Simulation summary

| formula | case | method | remark | Pt 4f7/2 core-level binding energy (CLBE, Fermi-level reference, aligned to one measured peak) [eV] | E_B(Pt 4f7/2) − E_B(substrate Pt 4f7/2) [eV] | Pt 4f7/2 BE shift from the substrate line (initial-state part only) [eV] | screening component of the substrate-referenced platinum 4f7/2 binding-energy shift [eV] |
|---|---|---|---|---|---|---|---|
| bare Pt(111) | surface Pt atom (bonded to 9 Pt, and to Cl of the adsorbate; level with the adsorbate-free surface's top heavy atom; one of 3 alike) beside the adsorbed product of the step TiCl4 → TiCl3* + Cl*, coverage 0.94 per nm² | r²SCAN ΔSCF on r²SCAN+rVV10 geometries | its lab check passed, but had no case like this; the program warned about the relaxation's electronic state; the product may have lower forms | 70.94 | -0.12 | -0.22 | 0.10 |